| Formula | Symmetry | System | Method | Remark | Result |
|---|---|---|---|---|---|
| α-iron tetraphosphide | - | N substitutional on P (N(P)), Wyckoff position 4e at (0.35, 0.11, 0.15) | r2SCAN with HSE06 band edges | - | unpaired electrons (charge +1) 1; unpaired electrons (charge 0) 0.00; unpaired electrons (charge -1) 1 |
| orthorhombic aluminum molybdate | - | antisite Al on the Mo sublattice (Al(Mo)), on the 8d position, fractional coordinates 0.15, 0.1, 0.38 | r2SCAN with HSE06 band edges | further charges may be stable | transition level above valence band (-2/-3) 4.54 eV; transition level below conduction band (-2/-3) 0.75 eV |
| tetragonal Ba2CuWO6(001) surface | I4/mmm | half a plane of Ba termination above O, from the bulk band edges | r²SCAN | - | electron affinity 1.8 eV |
| tetragonal SrMg3TiN4 | I41/a | Al substitutional on Mg (Al(Mg)), 16f (0.02, 0.41, 0.06) | r2SCAN with HSE06 band edges | - | transition level above valence band (+1/0) 3.18 eV; transition level below conduction band (+1/0) 0.41 eV; transition level above valence band (0/-1) 3.50 eV; transition level below conduction band (0/-1) 0.09 eV |
| CuPt-ordered GaAlAs2 | R3m | As self-interstitial (As(i)) | r2SCAN with HSE06 band edges | further charges may be stable | unpaired electrons (charge +3) 0.00; unpaired electrons (charge +1) 0.00; unpaired electrons (charge 0) 1; unpaired electrons (charge -1) 0.00 |
| orthorhombic GaAlO3 | Pna21 | F substitutional on O (F(O)), site at 0.15 0.83 0.82, multiplicity 4, Wyckoff letter a | r2SCAN with HSE06 band edges | - | transition level above valence band (+1/0) 5.26 eV; transition level below conduction band (+1/0) 0.02 eV |
| orthorhombic InSbS3 | Pnma | vanadium substitutional on In | HSE06 | - | emission width at 300 K (hole capture at charge -1) 0.33 eV |
| monoclinic IGZO | P2/m | N-N pair (N(O)–N(O)), ordered alloy structure | HSE06 | - | binding energy (positive if they attract) (N_O(0) + N_O(+1) → N_O–N_O(+1)) 1.74 eV; binding energy (positive if they attract) (N_O(-1) + N_O(0) → N_O–N_O(-1)) 0.00 eV; binding energy (positive if they attract) (N_O(-1) + N_O(-1) → N_O–N_O(-2)) -0.21 eV |
| chalcopyrite silver indium telluride | - | Mg substitutional on In (Mg(In)), at the defect's most favorable μ limit | r2SCAN+rVV10 with HSE06 band edges | - | formation energy with Fermi level in mid gap 0.26 eV |
| NaH2AsO4·H2O | P21/m | (10-1) surface, ending in O over H and H | r2SCAN+rVV10 | - | outer atoms move out from slab middle (O) -0.10 Å |
| Mg2Al2S5 | P-3m1 | Li on Mg's site, in the growth that favours it most | r2SCAN+rVV10 with HSE06 band edges | - | formation energy with Fermi level at valence band top (charge +1) 1.24 eV; formation energy with Fermi level at valence band top (charge 0) 1.28 eV; formation energy with Fermi level at valence band top (charge -1) 1.96 eV |
| hafnium dioxide | - | K hopping between interstitial positions, polar orthorhombic, singly positive | RPA+ on r2SCAN's orbitals | this method missed its lab check | migration barrier (along [1 0 0]) 1.66 eV |
| Hg2CdTeSe2 | Cmc21 | (110) surface, ending in HgTeSe over Cd | r2SCAN+rVV10 | - | tensile surface stress averaged over directions 0.5 N/m |
| Cr3Si-type V3As(211) surface | - | V termination above VAs | r²SCAN | - | surface energy 2.3 J/m2 |
| orthorhombic Tb6CoTe2(010) surface | Pmc21 | Tb termination above Te | r2SCAN+rVV10 | 4f moments left out | moment within spheres of topmost atoms (Co) 0.21 μB |
| tetragonal BaPd2Sb2(101) surface | P4/nmm | half a plane of Ba termination above PdSb | r²SCAN | - | surface energy 0.7 J/m2 |
| D022 NbAl3 | I4/mmm | (001) surface, ending in 2 Al over NbAl | r²SCAN | - | work function 4.3 eV |
| Ca4Ta2O9 | P21/c | (10-2) surface, ending in Ca2O over O and, on the other side, ending in CaO over 2 O | r²SCAN | - | mean surface energy 1.21 J/m²; filled surface states above valence top 0.32 eV; mean tensile surface stress averaged over directions -0.6 N/m |
| tetragonal Cu2InAlTe4 | I-4 | antisite In on the Al sublattice (In(Al)), at the defect's most favorable μ limit | r2SCAN+rVV10 with HSE06 band edges | - | formation energy with Fermi level at valence band top (charge 0) 0.04 eV |
| Ca2Ge | Fm-3m | self-trapped electron | r²SCAN | no self-trapped carrier was found | trapping energy 0.00 eV |
| tetragonal GeV4S8(001) surface | I-4m2 | 4 S termination above 2 V, from the bulk band edges | HSE06 | - | electron affinity 5.0 eV |
| monoclinic Ba2NbN3(010) surface | C2/c | 2 Ba termination above 2 N, 2 Ba and 2 N, from the bulk band edges | HSE06 | - | ionization energy 2.7 eV |
| CaHgPb | P63/mmc | (0001) surface, ending in half a plane of Ca over HgPb | r²SCAN | - | outer atoms move out from slab middle (Ca) -0.49 Å |
| triclinic CaGe2O5 | P-1 | Ca self-interstitial (Ca(i)) | r2SCAN with HSE06 band edges | - | unpaired electrons (charge +2) 0.00; unpaired electrons (charge +1) 1; unpaired electrons (charge 0) 0.00 |